DFT results

| Crystal | Space group | System | Theory | Remark | Result |
|---|---|---|---|---|---|
| ScYS3 | R3c, no. 161 | - | PET-OMat-S (machine-learned potential) | without LO-TO splitting | top zone-centre optical mode 330 cm^-1 |
| Y4AsP2Te | Cmmm, no. 65 | - | MACE-MPA-0 (machine-learned potential) | - | formation energy -1.56 eV/atom |
| K2P2SO5 | Imm2, no. 44 | - | DFT (PBEsol) | doubtful | length of lattice vector b 8.578 Å; c-axis length 8.765 Å; mean radius of the first coordination shell around the potassium site 3.627 Å |
| Ag4Si | Cmmm | - | DFT (PBEsol) | - | B0 108 GPa |
| CaRu2SiP | I4mm, no. 107 | lattice parameters set to SrRu2SiP values | mBEEF | - | density of electronic states g(E) within roughly 0.2 eV on either side of the Fermi level 0.456 states/eV per atom |
| Li2InGaSe4 | I-4, no. 82 | under 4.5 GPa | DFT (r2SCAN) | without LO-TO splitting | top zone-centre optical mode 438 cm^-1 |
| MgGa2Se2Te2 | C2, no. 5 | - | hybrid DFT (HSE06) | - | calculated VBM–CBM gap 2.31 eV |
| LaScNiCu | Amm2, no. 38 | - | DFT (r2SCAN) | - | λe-ph 0.571; electron mean free path at 300 K 2.988 nm |
| In5As3SO2 | Pmm2, no. 25 | - | r²SCAN+rVV10 | - | atomic volume 25.8 Å^3/atom |
| ordered Sr0.5Ca0.5Si2 | P-3m1, no. 164 | - | hybrid DFT (HSE06) | - | calculated VBM–CBM gap 0.00 eV |
| Hg2AuCu | P4/mmm, no. 123 | - | r²SCAN+SOC | - | density of electronic states g(E) within roughly 0.4 eV on either side of the Fermi level 0.281 states/eV per atom |
| InGaSSe2 | Cc, no. 9 | -1.5% (010) biaxial strain | HISS | - | calculated smallest valence-to-conduction band gap at the same k-point 2.533 eV |